Ir(211): cyclo[C(CF$_3$)CHC(CF$_3$)OSiHO]* → cyclo[C(CF$_3$)CHC(CF$_3$)OSiO]* + H* was studied in rev-vdW-DF2 (remark: this method missed its lab check; the saddle is mainly another motion than the bond's breaking), where its activation energy (E$_a$) relative to the adsorbed reactant state equals 0.36 eV.

Within rev-vdW-DF2, CH$_3$OH(ads) → CH$_3$(ads) + OH(ads) on TaSi$_2$(10$\bar{1}$2) with Si termination (remark: this method missed its lab check; a structure isn't fully relaxed; a lower path, on which other bonds change too, may exist) is found to have an activation energy (E$_a$) relative to the adsorbed reactant state of 1.10 eV and a saddle-point energy with respect to the gaseous reactant of 0.51 eV.

Within r²SCAN+rVV10//rev-vdW-DF2, the elementary step *MoO → *Mo + *O on Mo(111) (remark: the same calculation in rev-vdW-DF2 missed its lab check) is found to have an activation energy (E$_a$) relative to the adsorbed reactant state of 1.03 eV.

the reaction SiCl* → Cl* + Si* on Si-terminated C49-TiSi2(021) (axes a < c < b) was studied in r²SCAN+rVV10//rev-vdW-DF2 (remark: the same calculation in rev-vdW-DF2 missed its lab check), where its activation energy (E$_a$) relative to the adsorbed reactant state equals 0.82 eV.

Within optB88-vdW//rev-vdW-DF2, the reaction HCN* → CH* + N* on Al/Rh-terminated RhAl(110) (remark: the same calculation in rev-vdW-DF2 missed its lab check) is found to have an activation energy (E$_a$) relative to the adsorbed reactant state of 1.71 eV and a saddle-point energy with respect to the gaseous reactant of 0.51 eV.

Within RPBE//rev-vdW-DF2, transfer of CH$_2$CHCH from adsorbed Ni(CH$_2$CHCH) to the Ni(111) surface, leaving a Ni adatom is found to have an activation energy (E$_a$) relative to the adsorbed reactant state of 0.30 eV.

the reaction NH2N* → NH2* + N* on N-terminated ε-TaN(10-11) was studied in optB88-vdW//rev-vdW-DF2 (remark: the same calculation in rev-vdW-DF2 missed its lab check), where its activation energy (E$_a$) relative to the adsorbed reactant state equals 0.36 eV.

Within rev-vdW-DF2, the reaction AlCl2* → AlCl* + Cl* on Al-terminated θ-CuAl2(001) (remark: this method missed its lab check) is found to have an activation energy (E$_a$) relative to the adsorbed reactant state of 0.42 eV.

the reaction cyclo[C(CHCH3)CHCHCHCHCH]* → cyclo[C(CHCH2)CHCHCHCHCH]* + H* on Ru(0001) was studied in optB88-vdW//rev-vdW-DF2 (remark: the same calculation in rev-vdW-DF2 missed its lab check), where its activation energy (E$_a$) relative to the adsorbed reactant state equals 0.80 eV.

Within r²SCAN+rVV10//rev-vdW-DF2, splitting of chemisorbed SiClCH₃ into adsorbed SiCH₃ and a chlorine adatom on Si-terminated NiSi₂(111) (remark: the same calculation in rev-vdW-DF2 missed its lab check) is found to have an activation energy (E$_a$) relative to the adsorbed reactant state of 0.21 eV.

Within r²SCAN+rVV10//rev-vdW-DF2, the reaction Ti(N(CH3)2)2(NH2)(Cp)* → Ti(N(CH3)2)(NH2)(Cp)* + N(CH3)2* on N/Ti-terminated TiN(100) (remark: the same calculation in rev-vdW-DF2 missed its lab check; the barrier may be too low, as DFT didn't follow the whole path) is found to have an activation energy (E$_a$) relative to the adsorbed reactant state of 0.43 eV.

Within RPBE//rev-vdW-DF2, Al/Ir-terminated IrAl(110): AlH$_2$(N(CH$_3$)$_2$)* -> AlH(N(CH$_3$)$_2$)* + H* (remark: a bond is so stretched that an adsorbate may be little more than its pieces) is found to have an activation energy (E$_a$) relative to the adsorbed reactant state of 0.13 eV.

Within rev-vdW-DF2, the bond scission of adsorbed CHOH that gives HCO* and H* on platinum (111) (remark: this method missed its lab check) is found to have an activation energy (E$_a$) relative to the adsorbed reactant state of 0.29 eV.

Within RPBE//rev-vdW-DF2, Al/Ni-terminated NiAl(110): AlH$_3$(N(CH$_3$)$_3$)* -> AlH$_2$(N(CH$_3$)$_3$)* + H* is found to have an activation energy (E$_a$) relative to the adsorbed reactant state of 0.10 eV and a saddle-point energy with respect to the gaseous reactant of -0.95 eV.

CH$_3$* + SiI* formation from SiICH$_3$* on the (210) plane of TiSi with a terminating Si layer (unit cell edges b < c < a) was studied in RPBE//rev-vdW-DF2, where its activation energy (E$_a$) relative to the adsorbed reactant state equals 1.37 eV.

Within RPBE//rev-vdW-DF2, the reaction Rh(Cp)* → Rh* + (Cp)* on Rh(111) precovered with 7.9 CO per nm² (1.01 nm² surface supercell) (remark: a lower path may have been missed; DFT didn't follow the whole path) is found to have an activation energy (E$_a$) relative to the adsorbed reactant state of 2.85 eV and a reverse activation barrier from the separately adsorbed products of 1.17 eV.